Simulation summary

[PBEsol] Hf3WFe8 [P3m1, No. 156]: net magnetic moment = 0.92 μB/atom
[PBE] Sc4Fe4Ge7 [Fmmm, No. 69]: net magnetic moment = 0.17 μB/atom
[r²SCAN] SrMn2Sb2 [P-3m1, No. 164] (remark: not the ground state): net magnetic moment = 1.74 μB/atom
[r²SCAN] ReCoCuPb [F-43m, No. 216]: net magnetic moment = 0.76 μB/atom
[LDA] barium ferroniobate (Ba2FeNbO6) [P4/mmm, No. 123] (remark: not the ground state): net magnetic moment = 0.37 μB/atom
[r²SCAN] ReTiMo2Te8 [Pmm2, No. 25]: net magnetic moment = 0.06 μB/atom
[WC] Fe2Pt2Ni3 [I4/mmm, No. 139]: net magnetic moment = 1.14 μB/atom
[LAK] Al3V3As8 [R3, No. 146]: net magnetic moment = 0.57 μB/atom
[PBE] L12 Pd3Fe, (001)-plane biaxial strain: +2.4%, cell clamped out of plane: net magnetic moment = 1.08 μB/atom; vs experiment: unstrained Pd3Fe (Cu3Au type, Pm-3m): saturation moment per atom 1 μB (approximate value)
[PBE+U] EuSc2PtSi3 [Pnma, No. 62]: net magnetic moment = 1.04 μB/atom
[WC] NiHgF3 [Pm-3m]: net magnetic moment = 0.41 μB/atom
[PBEsol+U] manganese(IV) oxide (MnO2) [P4_2nm, No. 102], (001) in-plane biaxial strain of +1.5%: net magnetic moment = 0.00 μB/atom
[PBEsol] Mn2Co5Ni [P4/mmm, No. 123] (remark: doubtful): net magnetic moment = 0.58 μB/atom
[PBE] FeCoSi [P-3m1, No. 164], (0001) in-plane biaxial strain of +1.2%: net magnetic moment = 0.97 μB/atom
[PBE+U] Na6MnCl8 [Fm-3m, No. 225]: net magnetic moment = 0.33 μB/atom
[LAK] ordered SrW0.5Mo0.5O3 [Fm-3m, No. 225]: net magnetic moment = 0.20 μB/atom